Computed values

| formula | system | method | remark | EB(Ir 4f7/2) (EF = 0, calibrated to one experimental line) [eV] | Ir 4f7/2 binding energy shift relative to the substrate peak [eV] | Ir 4f7/2 CLS in the initial-state approximation, relative to the substrate peak [eV] | Ir 4f7/2 final-state shift vs. the substrate line [eV] |
|---|---|---|---|---|---|---|---|
| bare Ir(111) | surface Ir atom (bonded to 9 Ir, and to N and Ti of the adsorbate; 0.2 Å above the adsorbate-free surface's top heavy atom; one of 2 alike) beside the adsorbed product of the step Ti(NMe2)4 → Ti(NMe2)3* + NMe2*, coverage 0.98 per nm² | r2SCAN ΔSCF on r2SCAN+rVV10 geometries | its lab check passed, but had no case like this; the product may have lower forms | 60.72 | -0.09 | -0.22 | 0.13 |